| Formula | Method | Total energy change from the initial state [eV] |
|---|---|---|
| Si: silicon with 1 B, 1 N and 2 H added, and 1 Si removed, structure 35b7e8 | PBEsol | -0.46 |